compound; space group; system; functional; remark; result
BiLu₂AsO₈; C2; ε_biax = -2.4% in the (001) plane; r²SCAN; -; "energy relative to the unstrained cell 11.84 meV/atom; mean in-plane stress, positive in tension -6.804 GPa"
Cu5Al; P-62m; -; PBEsol; -; "resistivity from phonons at 300 K (in the basal plane) 3.852 μΩ cm; resistivity from phonons at 300 K (along c) 2.974 μΩ cm; electron-phonon coupling constant λ 0.195; electrons' mean free path at 300 K 24.39 nm"
Al₂AsSbO₈; Cmmm; -; PBEsol; -; "transverse speed of sound in a polycrystal 4.976 km/s; elastic Debye temperature 771.6 K"
Hf2ZrSe5S; Cm; -; HSE06; -; calculated band gap 1.16 eV
InGaAl4P6; P3m1; -2% biaxial strain in the (0001) plane; MS0; -; volume 20.7 Å³/atom
NbAu₂ intermetallic; P6/mmm; external pressure of 8 GPa; PBEsol; without LO-TO splitting; highest zone-center phonon frequency 191 cm-1
TiAgAl intermetallic; P6₃/mmc; -; HSE06; -; formation energy -0.14 eV/atom
Rb₃CsTeHI; Imm2; [100]–[010] shear strain: +4.5%; r²SCAN; -; "lowest optical phonon at the zone centre (negative if imaginary) 26.73 cm⁻¹; mean electronic relative permittivity 3.188; long-wavelength refractive index (mean over directions) 1.786"
CaBi intermetallic; P6₃/mmc; ε_biax = +1.6% in the (0001) plane; PBEsol; -; "density of states within about 0.2 eV of the Fermi level 0.343 states/eV per atom; mean Fermi velocity 7.524 10⁵ m/s; mean in-plane stress, positive in tension 1.250 GPa"
HfNbCu; P4/nmm; on the lattice of HfMoCu; PBEsol; -; lowest optical phonon at the zone centre (negative if imaginary) 71.04 cm⁻¹
La₂RhPd intermetallic; P4/mmm; -; LDA; -; formation energy -0.66 eV/atom
Cr₂FePd₂ intermetallic; Cmcm; -; PBEsol; -; "density of states within about 0.4 eV of the Fermi level 0.996 states/eV per atom; spin polarisation near the Fermi level -3.24 %; shear modulus (Hill average) 62.36 GPa; Young's modulus (Hill average) 169.5 GPa; highest zone-centre vibration of the computed cell 319.9 cm⁻¹; largest spin moment on one atom 2.481 μB"